[N12] orthorhombic NbB4 [Immm, #71]: E_form = -0.20 eV/atom
[HSE06] orthorhombic NbCo2B4 [Immm, #71]: E_form = -0.41 eV/atom
[HSE06] orthorhombic TaNb2Si6 [I212121, #24], I212121 order with 33% unlike pairs (remark: doubtful: it includes the strain energy of another functional's geometry): E_form = -0.60 eV/atom
[PBEsol] monoclinic BaNb3O8 [P21/m, #11]: E_form = -2.77 eV/atom
[WC] monoclinic Au2HgSiSe3Te [Cm, #8] (remark: doubtful: it includes the strain energy of another functional's geometry): E_form = -0.10 eV/atom
[rev-vdW-DF2] trigonal TaTi7N4 [P3m1, #156] (remark: doubtful: it includes the strain energy of another functional's geometry): E_form = -1.42 eV/atom
[BEEF-vdW] Ca2MgTl4Al2 [P-1], P-1 order with 67% unlike pairs (remark: doubtful: it includes the strain energy of another functional's geometry): E_form = -0.02 eV/atom
[HSE06] trigonal Ca2CoZnO2S2 [P3m1, #156]: E_form = -2.00 eV/atom
[LDA] cubic Mg3Cu3Sb4 [P-43m, #215] (remark: doubtful: it includes the strain energy of another functional's geometry): E_form = 0.03 eV/atom
[MACE-MPA-0 (machine-learned potential)] monoclinic Cu4AuSn [C2, #5]: E_form = 0.00 eV/atom
[PBEsol] CuInSbO4 [Imma]: E_form = -1.05 eV/atom
[rVV10] monoclinic TaMo2S3Se3 [Cm, #8]: E_form = -0.84 eV/atom